First-principles data

We ran r²SCAN+D3(BJ) on BiMgSrI [R-3m] and found that its computed band gap is 1.70 eV.
When NaH [Fm-3m] is calculated with HSE06@PBE, the computed band gap is 4.85 eV.
We ran HSE03+SOC on the (100) Tl2Na3Br5 surface [C2/m] (18.9 Å film) and found that its computed band gap is 3.65 eV.
We ran HSE06 hybrid DFT on the (11-20) surface of BaSrTe2 [R3m] (7.0 Å film) and found that its computed band gap is 2.36 eV.